## Ru_3/O-TiN(111) (full O layer on the next N sites), lowest form found, unreacted with the surface
RPBE results
remark: the same calculation in r2SCAN+rVV10 missed its lab check; rests on an intact structure that is metastable against reacting with the surface; an idealized termination
energy to remove one atom from the cluster as an isolated adatom: 1.99 eV